Relaxed structures from a DFT study of one CH4 molecule in amorphous GeS2

They can include metastable forms, forms that only their symmetry keeps from distorting, and reference structures, such as a clean host or a free molecule. Many lattices were held, and may come from another functional. Learned potentials proposed many of the starting structures, and made any amorphous part.

A cell of the film with one added CH4 (1 C, 34 Ge, 4 H and 68 S atoms), relaxed in r2SCAN+rVV10:
107
Lattice="14.9965 0.2922 0.1177 0.3114 13.8391 -0.1146 0.1406 -0.1104 13.7035" pbc="T T T"
H 7.278 9.104 0.132
H 7.632 7.372 0.165
S 12.061 0.418 0.275
Ge 11.608 5.371 0.399
S 3.263 3.626 0.524
Ge 1.673 1.712 0.56
S 12.685 10.512 0.598
S 1.64 10.088 0.7
S 8.618 1.927 0.927
S 6.041 5.471 1.02
S 9.568 5.567 1.237
S 2.817 0.047 1.259
Ge 14.893 4.908 1.528
Ge 12.514 12.505 1.506
Ge 10.477 0.982 1.737
S 14.979 2.705 1.929
Ge 9.305 3.603 2.236
Ge 4.705 4.197 2.224
S 12.927 5.624 2.209
S 4.734 8.77 2.503
S 14.482 12.728 2.564
S 1.424 5.644 2.681
S 10.632 12.837 2.653
Ge 5.847 6.862 2.806
S 5.119 2.127 2.894
S 5.957 12.143 2.903
S 14.32 8.916 2.956
S 11.11 2.638 3.093
S 8.21 9.206 3.088
Ge 6.202 10.051 3.589
S 7.959 4.266 3.869
S 7.769 7.363 3.88
Ge 14.399 10.954 3.917
S 4.485 5.525 3.989
Ge 0.354 7.068 4.048
Ge 6.684 2.549 4.434
S 7.855 0.676 4.61
Ge 6.552 13.017 4.879
S 1.175 11.14 5.016
S 12.472 11.22 4.969
S 12.142 7.393 5.271
S 2.059 7.653 5.361
S 13.868 6.391 5.589
S 5.989 10.04 5.824
S 4.682 13.742 5.849
S 7.508 11.403 6.086
S 1.372 1.454 6.258
Ge 12.452 9.407 6.251
S 5.929 3.378 6.369
Ge 1.139 9.396 6.388
S 12.906 2.626 6.609
S 9.502 3.119 6.556
S 10.472 9.97 7.111
S 2.898 4.611 7.296
S 9.282 6.468 7.595
S 14.223 9.335 7.641
Ge 7.602 2.698 7.668
Ge 14.597 1.701 7.755
S 2.67 10.196 7.768
Ge 11.114 2.4 7.898
Ge 2.272 2.577 7.967
Ge 5.117 0.154 8.058
S 14.498 13.396 8.105
S 7.315 0.572 8.223
S 10.557 0.353 8.501
Ge 9.916 8.396 8.55
S 4.698 7.253 8.978
S 5.388 12.103 9.115
S 3.865 1.597 9.195
Ge 3.111 5.699 9.222
S 0.451 2.67 9.258
Ge 2.982 8.646 9.333
Ge 9.311 5.173 9.405
S 1.382 7.087 9.536
S 8.015 9.082 9.468
Ge 12.728 13.6 9.503
S 7.522 3.859 9.573
S 11.269 3.988 9.56
S 11.715 7.962 9.784
S 12.488 11.572 10.269
Ge 14.891 11.329 10.354
S 8.749 12.604 10.712
S 12.971 1.486 10.861
S 3.346 4.21 10.874
Ge 6.5 12.691 11.023
S 3.211 9.995 11.087
Ge 8.414 10.459 11.19
S 9.102 6.031 11.457
Ge 10.913 2.412 11.566
Ge 10.628 7.66 11.685
S 14.936 9.03 11.988
S 1.772 1.401 12.129
S 6.396 10.723 12.1
S 5.393 0.561 12.206
H 7.262 8.004 12.343
S 15.139 12.634 12.363
Ge 3.52 13.327 12.447
S 9.951 9.61 12.541
Ge 2.099 8.777 12.57
Ge 2.548 5.115 12.763
S 0.353 4.967 12.917
S 12.428 3.509 13.016
S 3.487 7.087 13.091
S 12.212 7.22 13.154
C 7.132 8.028 13.426
Ge 14.859 10.786 13.464
H 6.082 7.839 13.643

A cell of the film with one added CH4 (1 C, 34 Ge, 4 H and 68 S atoms), relaxed in r2SCAN+rVV10:
107
Lattice="14.9965 0.2922 0.1177 0.3114 13.8391 -0.1146 0.1406 -0.1104 13.7035" pbc="T T T"
S 12.045 0.306 0.37
S 3.282 3.528 0.439
Ge 11.606 5.198 0.362
Ge 1.67 1.538 0.547
C 8.48 12.237 0.514
S 1.5 9.912 0.7
S 12.507 10.393 0.654
S 6.146 5.47 0.814
H 8.835 11.289 0.924
S 8.674 1.85 1.045
S 9.595 5.495 1.227
S 3.127 13.742 1.186
H 8.276 12.924 1.334
Ge 14.904 4.75 1.467
Ge 12.491 12.391 1.597
Ge 10.545 0.944 1.888
S 14.988 2.556 1.905
Ge 4.781 4.205 2.03
S 12.951 5.497 2.139
S 4.829 8.747 2.16
Ge 9.334 3.573 2.294
S 1.434 5.495 2.607
Ge 5.915 6.858 2.585
S 14.508 12.503 2.555
S 5.185 2.135 2.723
S 5.802 12.111 2.811
S 14.239 8.704 2.935
S 8.243 9.201 2.865
S 10.787 12.875 2.942
S 11.159 2.657 3.174
Ge 6.212 10.015 3.368
S 7.807 7.374 3.698
S 4.538 5.546 3.778
S 7.958 4.232 3.901
Ge 14.331 10.734 3.902
Ge 0.315 6.859 3.994
Ge 6.662 2.493 4.359
S 7.763 0.573 4.538
Ge 6.441 12.929 4.795
S 12.384 10.967 4.936
S 1.074 10.924 5.031
S 12.092 7.098 5.189
S 1.999 7.456 5.325
S 13.839 6.136 5.517
S 5.96 9.886 5.598
S 4.563 13.6 5.785
S 7.428 11.285 5.94
Ge 12.355 9.119 6.173
S 1.269 1.172 6.323
S 5.841 3.199 6.313
Ge 1.028 9.162 6.37
S 9.412 2.831 6.557
S 12.811 2.335 6.654
S 10.344 9.631 7.002
S 2.741 4.385 7.26
S 9.294 6.095 7.533
Ge 7.481 2.441 7.625
S 14.102 9.059 7.592
Ge 14.495 1.425 7.824
S 2.523 9.997 7.756
Ge 11.003 2.106 7.922
Ge 5.301 13.766 7.893
Ge 2.169 2.349 7.995
S 7.191 0.308 8.162
S 14.385 13.119 8.166
S 10.743 13.907 8.414
Ge 9.817 8.063 8.462
S 4.556 7.087 8.933
S 5.172 11.818 8.967
S 3.84 1.431 9.175
Ge 2.989 5.513 9.159
S 0.361 2.416 9.307
Ge 2.833 8.457 9.325
S 7.876 8.637 9.347
Ge 9.199 4.864 9.389
S 7.388 3.582 9.538
S 1.251 6.879 9.528
Ge 12.594 13.325 9.544
S 11.149 3.685 9.588
S 11.585 7.755 9.768
S 12.319 11.298 10.293
Ge 14.724 11.047 10.357
S 8.542 12.109 10.537
S 3.311 4.05 10.812
S 12.859 1.218 10.883
Ge 6.309 12.22 10.899
S 2.981 9.859 11.045
Ge 8.202 9.984 11.097
S 8.982 5.721 11.441
Ge 10.824 2.165 11.628
Ge 10.498 7.351 11.647
S 6.152 10.196 11.908
S 14.79 8.798 12.037
S 1.769 1.167 12.129
S 5.332 0.091 12.174
S 14.987 12.398 12.331
Ge 3.42 13.032 12.514
Ge 1.967 8.611 12.571
S 9.597 9.142 12.601
Ge 2.531 4.979 12.688
S 0.341 4.781 12.852
S 12.384 3.302 13.006
S 3.441 6.969 13
S 12.177 6.998 13.025
Ge 14.693 10.579 13.481
H 9.383 12.537 13.55
H 7.698 11.966 13.659

A cell of the film with one added CH4 (1 C, 34 Ge, 4 H and 68 S atoms), relaxed in r2SCAN+rVV10:
107
Lattice="14.6854 0.0583 -0.0755 0.0581 14.6414 -0.42 -0.0757 -0.42 13.9816" pbc="T T T"
Ge 13.591 11.767 -0.2
S 0.352 10.086 0.052
H 3.965 1.61 0.218
H 2.709 0.358 0.375
S 9.803 14.102 0.445
S 7.583 11.126 0.496
Ge 7.584 13.336 0.521
S 8.089 6.045 0.556
S 14.566 13.585 0.632
S 11.731 10.991 0.837
C 3.264 1.135 0.908
Ge 7.419 3.952 0.95
Ge 1.583 7.253 1.123
S 3.05 8.943 1.117
H 2.567 1.884 1.292
H 3.818 0.693 1.74
S 9.291 3.01 1.798
S 2.387 5.379 2.044
Ge 10.899 12.66 1.958
S 3.22 12.222 2.061
S 5.608 3.853 2.236
Ge 8.952 0.962 2.539
Ge 7.732 6.999 2.547
S 5.613 7.609 2.495
S 14.614 7.672 2.494
Ge 1.124 12.872 2.47
S 6.936 0.033 2.625
Ge 8.044 10.596 2.626
S 9.178 8.689 2.701
Ge 2.48 10.244 2.842
S 12.22 14.045 3.034
S 0.433 10.972 3.428
Ge 0.766 5.767 3.529
S 9.491 12.026 3.539
S 13.955 4.196 3.703
S 6.244 11.012 3.833
S 0.874 0.188 3.971
S 4.642 14.19 4.118
Ge 6.494 4.337 4.212
S 8.339 5.582 4.164
Ge 5.407 8.978 4.25
Ge 10.516 0.602 4.423
S 3.268 9.345 4.735
S 7.218 2.422 5.136
S 11.523 2.428 5.157
Ge 2.645 0.356 5.293
S 4.882 5.284 5.432
S 3.359 2.486 5.53
Ge 5.293 1.373 5.638
S 1.348 5.955 5.672
Ge 14.291 4.628 5.872
S 6.55 8.528 6.08
S 11.872 11.603 6.15
S 14.009 8.561 6.267
S 9.719 -0.118 6.379
S 10.283 8.283 6.4
S 12.422 5.424 6.764
Ge 6.159 6.451 6.829
Ge 12.233 9.448 6.833
S 2.22 14.167 6.878
S 0.202 2.702 6.985
Ge 11.319 1.297 7.107
S 8.149 5.614 7.394
S 4.828 11.688 7.361
S 13.203 0.163 7.524
S 5.886 0.635 7.638
S 8.677 11.092 7.72
Ge 4.295 13.852 7.686
Ge 12.537 12.813 7.85
S 3.128 10.958 8.248
Ge 9.615 9.145 8.306
S 14.568 12.037 8.497
S 10.519 2.623 8.677
Ge 11.896 4.402 8.688
S 5.329 6.635 8.893
Ge 0.629 3.388 9.057
S 2.177 5.018 9.17
S 11.665 9.599 9.151
Ge 7.513 6.356 9.386
Ge 9.211 12.35 9.437
S 11.069 13.552 9.385
S 7.471 13.747 9.588
S 10.733 5.959 9.692
Ge 12.702 7.328 9.767
S 4.102 14.022 9.917
S 5.079 2.919 10.031
S 8.346 8.345 9.958
S 1.512 1.606 10.075
S 13.561 4.132 10.152
Ge 3.563 11.883 10.258
S 0.549 9.042 10.408
Ge 0.098 11.228 10.652
Ge 3.313 4.038 10.825
S 5.355 10.749 11.004
S 8.012 4.997 11.078
Ge 6.894 12.333 11.203
S 8.905 11.366 11.45
Ge 6.1 4.052 11.637
S 12.942 11.856 11.709
S 1.879 12.09 11.715
S 1.898 2.621 11.829
S 12.392 7.772 12.093
S 4.394 5.363 12.283
Ge 14.484 8.302 12.308
S 6.292 13.696 12.886
S 1.045 6.441 12.961
S 6.76 2.472 13.091

A cell of the film with one added CH4 (1 C, 34 Ge, 4 H and 68 S atoms), relaxed in r2SCAN+rVV10:
107
Lattice="14.6854 0.0583 -0.0755 0.0581 14.6414 -0.42 -0.0757 -0.42 13.9816" pbc="T T T"
Ge 13.581 11.76 -0.211
S 0.347 10.084 0.037
S 9.79 14.104 0.431
S 7.564 11.128 0.501
Ge 7.568 13.338 0.525
S 8.076 6.053 0.552
S 14.553 13.578 0.625
S 11.715 10.99 0.819
Ge 7.425 3.956 0.952
Ge 1.564 7.253 1.115
S 3.033 8.942 1.11
S 9.284 3.027 1.841
Ge 10.889 12.66 1.943
S 2.363 5.38 2.042
S 3.198 12.218 2.061
S 5.603 3.863 2.226
Ge 8.952 0.963 2.532
Ge 7.722 7.006 2.546
S 5.604 7.618 2.493
S 14.594 7.681 2.483
Ge 1.101 12.867 2.471
S 6.932 0.045 2.624
Ge 8.032 10.596 2.628
S 9.171 8.693 2.7
Ge 2.46 10.238 2.836
S 12.213 14.038 3.023
S 0.414 10.967 3.428
Ge 0.738 5.775 3.522
S 9.482 12.03 3.529
S 13.926 4.207 3.703
S 6.24 11.011 3.847
S 0.865 0.198 3.953
S 4.623 14.219 4.067
Ge 6.483 4.336 4.208
S 8.322 5.592 4.166
Ge 5.394 8.976 4.255
Ge 10.511 0.595 4.416
S 3.252 9.341 4.729
S 7.203 2.428 5.142
S 11.523 2.417 5.15
Ge 2.632 0.357 5.282
S 4.868 5.284 5.426
Ge 5.28 1.371 5.631
S 3.343 2.482 5.573
S 1.336 5.952 5.663
Ge 14.274 4.632 5.871
S 6.522 8.524 6.095
S 11.835 11.607 6.147
S 13.969 8.569 6.207
S 9.71 -0.123 6.37
S 10.248 8.279 6.396
S 12.416 5.431 6.783
Ge 6.147 6.438 6.831
Ge 12.2 9.445 6.809
S 2.213 14.115 6.845
S 0.18 2.694 6.97
Ge 11.31 1.29 7.1
S 8.141 5.604 7.389
S 4.829 11.658 7.351
S 13.194 0.158 7.526
S 5.889 0.589 7.609
S 8.655 11.086 7.74
Ge 4.289 13.821 7.661
Ge 12.523 12.806 7.845
S 3.128 10.929 8.238
Ge 9.599 9.136 8.311
S 14.554 12.017 8.481
S 10.499 2.618 8.659
Ge 11.892 4.382 8.695
S 5.321 6.606 8.899
Ge 0.621 3.357 9.047
S 11.657 9.584 9.136
S 2.189 4.966 9.165
Ge 7.509 6.337 9.387
Ge 9.204 12.351 9.447
S 11.062 13.554 9.381
S 7.472 13.757 9.599
S 10.732 5.938 9.706
Ge 12.694 7.316 9.763
S 4.095 14.006 9.89
S 1.498 1.56 10.047
S 5.101 2.878 10.027
S 8.34 8.325 9.967
S 13.561 4.102 10.153
Ge 3.557 11.871 10.242
S 0.542 9.033 10.39
Ge 0.092 11.219 10.64
Ge 3.322 3.98 10.817
S 5.354 10.747 10.993
S 8.015 4.974 11.074
Ge 6.886 12.336 11.206
S 8.897 11.371 11.462
Ge 6.109 4.018 11.638
H 11.67 1.674 11.656
S 12.939 11.854 11.698
S 1.875 12.081 11.698
S 1.901 2.559 11.807
H 9.959 1.328 12.013
H 10.568 3.001 12.102
S 12.388 7.775 12.084
C 10.818 1.951 12.277
S 4.389 5.312 12.278
Ge 14.483 8.298 12.295
S 6.273 13.693 12.889
S 1.037 6.434 12.951
S 6.796 2.455 13.097
H 11.067 1.811 13.331

A cell of the film with one added CH4 (1 C, 34 Ge, 4 H and 68 S atoms), relaxed in r2SCAN+rVV10:
107
Lattice="14.6854 0.0583 -0.0755 0.0581 14.6414 -0.42 -0.0757 -0.42 13.9816" pbc="T T T"
Ge 13.582 11.748 -0.196
S 0.347 10.071 0.052
S 9.808 14.109 0.436
S 8.102 6.062 0.546
S 7.579 11.14 0.493
Ge 7.585 13.35 0.513
S 14.55 13.572 0.63
S 11.72 10.984 0.845
Ge 7.44 3.966 0.938
Ge 1.588 7.247 1.115
S 3.048 8.943 1.111
S 9.307 3.023 1.799
S 2.391 5.375 2.04
Ge 10.893 12.663 1.955
S 3.198 12.214 2.063
S 5.62 3.87 2.215
Ge 8.963 0.973 2.531
Ge 7.734 7.01 2.538
S 5.615 7.618 2.483
S 14.617 7.668 2.483
Ge 1.102 12.863 2.475
S 6.943 0.052 2.616
Ge 8.033 10.608 2.622
S 9.173 8.705 2.7
Ge 2.46 10.233 2.838
S 12.216 14.043 3.034
S 0.416 10.962 3.433
Ge 0.763 5.761 3.518
S 9.479 12.039 3.535
S 13.95 4.191 3.684
S 6.234 11.018 3.833
S 0.868 0.196 3.952
S 4.629 14.218 4.064
Ge 6.494 4.344 4.199
S 8.338 5.592 4.155
Ge 5.399 8.98 4.243
Ge 10.514 0.603 4.424
S 3.257 9.336 4.727
S 7.21 2.432 5.13
S 11.525 2.422 5.167
Ge 2.639 0.36 5.277
S 4.878 5.29 5.416
Ge 5.287 1.374 5.62
S 3.35 2.487 5.556
S 1.338 5.942 5.664
Ge 14.275 4.621 5.853
S 6.536 8.533 6.078
S 11.86 11.608 6.151
S 13.999 8.567 6.26
S 9.71 -0.116 6.378
S 10.272 8.287 6.395
S 12.404 5.416 6.741
Ge 6.155 6.451 6.82
Ge 12.222 9.451 6.825
S 2.218 14.13 6.844
S 0.182 2.691 6.962
Ge 11.315 1.287 7.115
S 8.148 5.618 7.38
S 4.828 11.665 7.356
S 13.201 0.159 7.54
S 5.891 0.601 7.604
S 8.663 11.098 7.716
Ge 4.293 13.831 7.66
Ge 12.532 12.806 7.858
S 3.123 10.942 8.24
Ge 9.604 9.152 8.3
S 14.561 12.025 8.503
S 10.527 2.619 8.686
Ge 11.897 4.403 8.675
S 5.325 6.621 8.885
Ge 0.629 3.383 9.027
S 2.2 4.988 9.132
S 11.653 9.605 9.145
Ge 7.513 6.356 9.375
Ge 9.2 12.358 9.431
S 11.064 13.552 9.39
S 7.464 13.76 9.58
S 10.735 5.957 9.683
Ge 12.702 7.334 9.751
S 4.089 14.02 9.888
S 1.495 1.589 10.043
S 5.102 2.902 10.016
S 8.335 8.348 9.95
S 13.578 4.163 10.126
Ge 3.548 11.886 10.244
S 0.558 9.031 10.405
Ge 0.094 11.214 10.657
Ge 3.323 4.011 10.796
S 5.344 10.763 11
S 8.016 4.999 11.066
Ge 6.883 12.348 11.195
H 13.274 0.885 11.428
S 8.892 11.376 11.445
Ge 6.108 4.046 11.626
S 12.929 11.815 11.71
S 1.871 12.093 11.707
S 1.894 2.601 11.795
H 11.81 1.732 11.982
S 12.397 7.759 12.082
C 12.695 1.181 12.306
S 4.388 5.341 12.26
Ge 14.487 8.289 12.304
H 12.391 0.285 12.853
H 13.307 1.817 12.949
S 6.291 13.711 12.881
S 1.05 6.429 12.954
S 6.792 2.477 13.081

A cell of the film with one added CH4 (1 C, 34 Ge, 4 H and 68 S atoms), relaxed in r2SCAN+rVV10:
107
Lattice="14.6854 0.0583 -0.0755 0.0581 14.6414 -0.42 -0.0757 -0.42 13.9816" pbc="T T T"
Ge 13.583 11.767 -0.225
C 12.247 4.857 -0.034
S 0.352 10.094 0.027
H 12.258 3.802 0.247
S 9.796 14.114 0.42
S 8.112 6.064 0.535
S 7.569 11.139 0.487
Ge 7.572 13.35 0.507
S 14.556 13.58 0.617
H 11.918 5.461 0.814
S 11.717 10.997 0.807
Ge 7.447 3.97 0.931
Ge 1.551 7.252 1.105
S 3.028 8.934 1.104
S 9.309 3.03 1.805
Ge 10.894 12.669 1.931
S 2.337 5.371 2.027
S 3.199 12.214 2.051
S 5.621 3.878 2.199
Ge 8.959 0.975 2.52
Ge 7.735 7.013 2.525
S 5.616 7.624 2.47
S 14.577 7.682 2.466
Ge 1.103 12.865 2.463
S 6.936 0.059 2.605
Ge 8.038 10.605 2.613
S 9.18 8.703 2.686
Ge 2.459 10.236 2.829
S 12.216 14.049 3.013
S 0.415 10.968 3.425
Ge 0.716 5.775 3.508
S 9.484 12.041 3.515
S 13.89 4.221 3.69
S 6.246 11.015 3.834
S 0.867 0.198 3.94
S 8.332 5.598 4.147
S 4.626 14.225 4.052
Ge 6.49 4.346 4.186
Ge 5.401 8.979 4.235
Ge 10.512 0.604 4.407
S 3.259 9.338 4.717
S 7.204 2.437 5.123
S 11.514 2.43 5.149
Ge 2.634 0.36 5.269
S 4.869 5.291 5.398
Ge 5.28 1.379 5.614
S 3.34 2.488 5.555
S 1.318 5.952 5.646
Ge 14.25 4.64 5.859
S 6.522 8.525 6.079
S 11.827 11.611 6.127
S 13.952 8.568 6.179
S 9.711 -0.116 6.361
S 10.234 8.286 6.376
S 12.397 5.443 6.78
Ge 6.143 6.44 6.812
Ge 12.187 9.448 6.787
S 2.215 14.122 6.832
S 0.163 2.704 6.96
Ge 11.312 1.294 7.096
S 4.83 11.665 7.336
S 8.135 5.604 7.373
S 13.196 0.156 7.508
S 5.888 0.6 7.595
Ge 4.29 13.828 7.648
S 8.646 11.095 7.719
Ge 12.52 12.806 7.826
S 3.129 10.934 8.22
Ge 9.586 9.145 8.29
S 14.545 11.999 8.457
S 10.515 2.612 8.675
Ge 11.884 4.396 8.695
S 5.313 6.603 8.879
Ge 0.612 3.37 9.034
S 2.191 4.969 9.144
S 11.644 9.593 9.115
Ge 7.501 6.341 9.367
Ge 9.2 12.355 9.428
S 11.06 13.554 9.365
S 7.465 13.757 9.58
S 10.72 5.945 9.711
Ge 12.681 7.328 9.758
S 8.322 8.336 9.942
S 4.091 14.009 9.876
S 1.479 1.572 10.04
S 5.09 2.875 10.022
S 13.563 4.136 10.147
Ge 3.554 11.873 10.226
S 0.54 9.03 10.383
Ge 0.088 11.217 10.621
Ge 3.314 3.987 10.804
S 5.35 10.748 10.979
S 8.005 4.985 11.058
Ge 6.882 12.337 11.188
S 8.894 11.372 11.442
Ge 6.102 4.024 11.624
S 12.938 11.855 11.682
S 1.868 12.085 11.677
S 1.882 2.577 11.797
S 12.375 7.804 12.08
S 4.383 5.316 12.267
Ge 14.473 8.308 12.29
S 1.031 6.443 12.937
S 6.271 13.696 12.872
S 6.813 2.466 13.078
H 11.488 4.588 13.109
H 13.172 4.751 13.645

A cell of the film with one added CH4 (1 C, 34 Ge, 4 H and 68 S atoms), relaxed in r2SCAN+rVV10:
107
Lattice="14.6854 0.0583 -0.0755 0.0581 14.6414 -0.42 -0.0757 -0.42 13.9816" pbc="T T T"
Ge 13.562 11.768 -0.321
S 0.312 10.076 -0.077
S 9.816 14.13 0.332
S 8.151 6.076 0.433
S 7.571 11.164 0.376
Ge 7.593 13.373 0.405
S 14.546 13.577 0.512
S 11.696 10.999 0.71
Ge 7.518 3.971 0.822
Ge 1.509 7.241 1.05
S 2.991 8.917 0.996
S 9.349 3.045 1.765
Ge 10.892 12.671 1.846
S 3.183 12.201 1.935
S 5.652 3.874 2.035
S 2.349 5.384 1.976
S 5.616 7.639 2.333
Ge 8.98 0.98 2.438
Ge 7.737 7.03 2.413
Ge 1.093 12.865 2.355
S 6.956 0.072 2.512
S 14.599 7.694 2.479
Ge 8.027 10.623 2.506
S 9.173 8.725 2.586
Ge 2.434 10.227 2.718
S 12.227 14.032 2.936
S 0.398 10.971 3.321
S 9.471 12.052 3.423
Ge 0.755 5.778 3.487
S 13.952 4.201 3.658
S 6.229 11.02 3.722
S 0.863 0.202 3.822
S 4.621 14.23 3.908
Ge 6.486 4.343 4.037
S 8.317 5.612 4.038
Ge 5.389 8.979 4.111
Ge 10.529 0.599 4.326
S 3.249 9.334 4.602
S 7.196 2.441 4.994
Ge 2.633 0.353 5.145
S 11.529 2.427 5.065
S 4.852 5.283 5.231
S 3.333 2.481 5.438
Ge 5.275 1.376 5.481
S 1.346 5.953 5.63
Ge 14.276 4.638 5.825
S 6.506 8.509 5.955
S 11.859 11.596 6.04
S 13.971 8.545 6.204
S 9.723 -0.118 6.277
S 10.235 8.301 6.28
S 12.393 5.432 6.693
Ge 6.118 6.415 6.666
Ge 12.19 9.444 6.737
S 2.219 14.094 6.697
S 0.174 2.708 6.934
Ge 11.331 1.286 7.007
S 4.855 11.664 7.222
S 8.109 5.593 7.255
S 13.225 0.147 7.379
S 5.889 0.591 7.458
Ge 4.293 13.822 7.521
S 8.643 11.14 7.605
Ge 12.565 12.803 7.725
S 3.167 10.92 8.12
Ge 9.545 9.168 8.176
S 14.588 12.018 8.387
S 10.528 2.589 8.595
Ge 11.854 4.404 8.607
S 5.256 6.549 8.72
Ge 0.568 3.346 9.029
S 11.586 9.61 9.049
S 2.192 4.886 9.203
Ge 7.44 6.34 9.236
Ge 9.231 12.398 9.306
S 11.108 13.57 9.253
S 7.542 13.859 9.468
S 10.653 5.949 9.586
Ge 12.606 7.343 9.679
S 4.078 14.028 9.745
S 8.226 8.361 9.784
S 5.126 2.807 9.941
S 1.356 1.48 9.975
S 13.516 4.18 10.089
Ge 3.586 11.886 10.115
H 3.756 8.65 10.286
S 0.393 8.999 10.284
Ge 0.088 11.203 10.544
Ge 3.319 3.811 10.801
S 5.437 10.843 10.847
S 7.955 5.036 10.962
Ge 6.931 12.449 11.071
H 2.95 7.464 11.329
C 3.6 8.339 11.321
S 8.918 11.431 11.323
Ge 6.128 3.946 11.552
S 12.945 11.894 11.591
S 1.91 12.012 11.59
S 1.889 2.379 11.75
H 4.56 8.088 11.777
H 3.126 9.144 11.889
S 12.272 7.789 12.007
Ge 14.375 8.275 12.218
S 4.357 5.061 12.345
S 6.309 13.764 12.778
S 0.854 6.369 12.929
S 7.026 2.438 12.953

A cell of the film with one added CH4 (1 C, 34 Ge, 4 H and 68 S atoms), relaxed in r2SCAN+rVV10:
107
Lattice="14.6854 0.0583 -0.0755 0.0581 14.6414 -0.42 -0.0757 -0.42 13.9816" pbc="T T T"
Ge 13.594 11.779 -0.117
S 0.373 10.112 0.118
S 9.805 14.122 0.515
S 8.126 6.082 0.634
S 7.552 11.16 0.59
Ge 7.58 13.368 0.598
S 14.558 13.593 0.733
S 11.732 11.004 0.919
Ge 7.461 3.989 1.04
Ge 1.574 7.231 1.116
S 3.051 8.915 1.163
S 9.324 3.043 1.906
S 2.331 5.321 1.998
Ge 10.901 12.681 2.027
S 3.224 12.216 2.105
S 5.64 3.911 2.317
S 14.562 7.62 2.44
Ge 8.963 0.987 2.614
Ge 7.756 7.031 2.625
S 5.632 7.623 2.59
Ge 1.134 12.862 2.551
S 6.938 0.082 2.688
Ge 8.04 10.626 2.715
S 9.19 8.73 2.781
Ge 2.495 10.232 2.882
S 12.22 14.062 3.113
Ge 0.679 5.69 3.456
S 0.452 10.955 3.498
S 9.488 12.063 3.612
S 13.872 4.119 3.677
S 6.257 11.022 3.948
S 0.895 0.187 4.047
S 8.371 5.619 4.243
S 4.657 14.221 4.157
Ge 6.53 4.367 4.3
Ge 5.423 8.981 4.35
Ge 10.507 0.605 4.503
S 3.276 9.359 4.783
S 7.255 2.439 5.192
S 11.489 2.444 5.238
Ge 2.671 0.385 5.36
S 3.392 2.514 5.601
S 4.935 5.295 5.556
S 1.292 5.891 5.581
Ge 5.325 1.394 5.684
Ge 14.257 4.564 5.84
S 6.563 8.541 6.191
S 13.994 8.572 6.24
S 11.867 11.624 6.211
S 9.705 -0.109 6.46
S 10.295 8.292 6.478
S 12.425 5.398 6.777
Ge 6.235 6.452 6.949
Ge 12.243 9.465 6.868
S 2.253 14.202 6.947
S 0.212 2.662 6.981
Ge 11.306 1.306 7.184
H 3.045 6.952 7.383
H 2 8.391 7.392
S 8.249 5.626 7.455
H 3.774 8.577 7.54
S 4.804 11.741 7.485
S 13.191 0.175 7.587
S 5.94 0.652 7.675
C 2.916 7.955 7.796
S 8.681 11.081 7.817
Ge 4.329 13.917 7.775
Ge 12.524 12.83 7.918
Ge 9.658 9.151 8.396
S 3.056 11.146 8.375
S 14.557 12.075 8.57
Ge 11.95 4.4 8.724
S 10.55 2.639 8.768
H 2.843 7.892 8.883
S 5.47 6.575 9.04
Ge 0.679 3.332 9.056
S 2.291 4.889 9.16
S 11.723 9.617 9.195
Ge 7.657 6.316 9.481
Ge 9.208 12.36 9.52
S 11.064 13.565 9.461
S 10.816 5.965 9.75
S 7.476 13.765 9.65
Ge 12.766 7.355 9.809
S 4.17 14.135 10.013
S 1.511 1.532 10.092
S 5.216 2.87 10.091
S 8.441 8.322 10.069
S 13.644 4.151 10.154
Ge 3.54 12.027 10.377
S 0.592 9.138 10.481
Ge 0.091 11.309 10.74
Ge 3.4 3.935 10.844
S 5.302 10.825 11.1
S 8.122 4.949 11.174
Ge 6.882 12.373 11.278
S 8.883 11.389 11.538
Ge 6.183 4.034 11.708
S 1.951 2.541 11.835
S 12.926 11.886 11.801
S 1.833 12.258 11.796
S 12.431 7.81 12.129
S 4.429 5.303 12.307
Ge 14.519 8.35 12.353
S 1.094 6.483 12.933
S 6.302 13.743 12.96
S 6.822 2.478 13.196
